Calculated properties

| formula | space group | case | method | remark | result |
|---|---|---|---|---|---|
| MnRhTe4 | P2/m | - | r2SCAN+rVV10 | - | computed layer band gap 0.00 eV |
| ordered LiTa0.5Nb0.5O3 | R3, rhombohedral | point defect H(i) | r2SCAN with HSE06 band edges | - | zero phonon line (hole capture at charge 0) 4.20 eV; relaxation energy (hole capture at charge 0) 0.89 eV; mean phonon energy (hole capture at charge 0) 88 meV; lower bound on the Huang Rhys factor (hole capture at charge 0) 10.0; classical barrier to nonradiative capture (hole capture at charge 0) 3.11 eV; emission peak if radiative (hole capture at charge 0) 3.32 eV |
| Al2Tb | Fd-3m, cubic | (110) surface plane, terminated by a half layer of Al, with TbAl beneath | r²SCAN | - | surface energy 1.44 J/m² |
| O4SnSr2 | P42/ncm, tetragonal | neutral point defect V(O), lattice site 4a (0.75 0.25 0), μ_O at the O-rich limit | r²SCAN | - | formation energy 4.72 eV |
| InLaOP | R-3m, rhombohedral | (01-15) surface plane, O-terminated, with In beneath | r²SCAN | - | empty surface states below conduction bottom 0.36 eV; tensile surface stress averaged over directions 0.4 N/m |
| In6Se7 | P21/m, monoclinic | point defect Br(Se), at (0.83, 0.25, 0.97) on a 2e lattice site | r2SCAN+rVV10 with HSE06 band edges | further charges may be stable | transition level above valence band (+1/0) 0.30 eV; transition level below conduction band (+1/0) 0.00 eV |
| As2O6SnTl2 | P-3m1, trigonal | - | r2SCAN+rVV10 | - | exfoliation energy 21.7 meV/Å²; exfoliation energy 53 meV/atom; exfoliation energy from a better stacking 28.0 meV/Å² |
| Pd2RuY3 | P4/mmm, tetragonal | (100) surface plane, terminated by a half layer of RuPd2, with 3 Y beneath | r²SCAN | - | work function 3.92 eV |
| Ag2GaAlS4 | I-4 | Si on Ga's site, in the growth that favours it most | r2SCAN with HSE06 band edges | further charges may be stable | formation energy with Fermi level at valence band top (charge +1) -0.86 eV; formation energy with Fermi level at valence band top (charge -1) 4.38 eV |
| In3PdPt2Y3 | P-62m, hexagonal | (10-10) surface plane, In-terminated, with Pt beneath | r²SCAN | - | work function 4.23 eV |
| (GaxSb1−x)2O3 (x = 0.9375) | C2/m, monoclinic | substitutionally disordered alloy | HSE06 | - | computed band gap with spin-orbit coupling 2.23 eV |
| DyIn5Rh | P4/mmm, tetragonal | (100) surface plane, DyRhIn2-terminated, with 3 In beneath and, on the other side, terminated by 3 In, with DyRhIn2 beneath | r²SCAN | - | mean surface energy 0.96 J/m²; mean tensile surface stress averaged over directions 1.8 N/m |
| ordered Ga0.25Al0.75N | Cm, monoclinic | (10-1) surface plane, Al2N2-terminated, with GaAlN2 beneath, from the bulk band edges | HSE06 | - | ionization potential 6.58 eV |
| β-N4Si3 | - | diffusion of interstitial calcium, q=+2 | RPA+ on HSE06's orbitals | this method missed its lab check | migration barrier (along [0 0 1]) 0.15 eV |
| BaF5Sb | Pbcm, orthorhombic | Ba_Sb–Sb_Ba double antisite, charge: 0 | r²SCAN | - | energy to exchange two nearby atoms 1.41 eV |
| ZnSiAsP | I212121 | (011) surface, ending in half a plane of As over Zn | r²SCAN | - | outer atoms move out from slab middle (As) -0.23 Å |